Calculated properties

formula; space group; case; theory; remark; result
ZnAl2Te4; I-4; Al vacancy, site 2b at 0 0 0.5; r2SCAN+rVV10 with HSE06 band edges; further charges may be stable; photoluminescence linewidth at 300 K for recombination of a conduction-band electron with the defect in charge state -2 0.26 eV
Y4Hf3O12; P-1, triclinic; hafnium interstitial, under the most favorable growth conditions for the defect; r2SCAN with HSE06 band edges; further charges may be stable; defect formation energy at mid-gap -1.22 eV
(101)-oriented ScRuGa surface; Imma, orthorhombic; outermost layer a half layer of Ga, subsurface Sc; r²SCAN; -; direction-averaged surface stress (tensile positive) 1.8 N/m
Na2PdS2; Cmc2_1, orthorhombic; neutral missing palladium atom, Pd-rich conditions; r²SCAN; -; change in total magnetic moment 0.0 Bohr magnetons
(110)-oriented Bi2PdO4 surface; P4/ncc, tetragonal; outermost layer a half layer of Bi, subsurface 2 O, from the bulk band edges; HSE06; -; ionization energy 3.68 eV
SnGe3O8; Immm, orthorhombic; antimony atom occupying a germanium lattice site, defect at 4f (0.25, 0.5, 0), synthesis conditions under which it forms most readily; r2SCAN with HSE06 band edges; further charges may be stable; defect formation energy at mid-gap -0.82 eV
CaAs2O6; P-31m, trigonal; oxygen interstitial; r2SCAN with HSE06 band edges; -; photoluminescence linewidth at 300 K for recombination of a conduction-band electron with the defect in charge state +1 0.80 eV
rhombohedral barium bismuthate; -; missing bismuth atom, 3b site (0, 0, 0.5), under growth conditions most favorable to the defect; r2SCAN with HSE06 band edges; further charges may be stable; "E_form at the VBM (q = +1) 2.57 eV; E_form at the VBM (q = -1) 2.02 eV"
Li4P2S6; P-3m1; As on S's site, site 6i at 0.23 0.77 0.24; r2SCAN with HSE06 band edges; -; photoluminescence linewidth at 300 K for recombination of a conduction-band electron with the defect in charge state 0 0.46 eV
Ca2VN3; C2/c; (10-1) surface, ending in CaV over CaN2, from the bulk band edges; HSE06; -; EA 0.91 eV
(110)-oriented beta-lutetium pyrosilicate surface; -; outermost layer 2 O, subsurface Lu, from the bulk band edges; HSE06; -; ionization energy 8.20 eV
Ca2B2O5 (calcium pyroborate); P2_1/c, monoclinic; (10-3)-oriented surface, outermost layer O (out of CaBO4), subsurface CaBO3 (out of CaBO4) and CaBO; r²SCAN; -; outward displacement of the outermost O atoms relative to the slab centre -0.28 angstrom